Calculated properties

## 4H-silicon carbide, Be_Si–Be_Si pair, lowest-energy configuration for each charge state
HSEsol results
remark: not checked against measurements
relaxation volume ΔV_rel of the 0 charge state: -0.8 Å3
slope of the defect formation energy versus biaxial strain in the (001) plane (tensile positive) for charge state 0: 105 meV/%
strain derivative of the defect formation energy for uniaxial stress along [100] (tensile strain positive), charge state 0, minimum over defect orientations: 11 meV/%
rate of change of the formation energy with uniaxial-stress tensile strain along [100], q = 0, highest value over orientations: 70 meV/%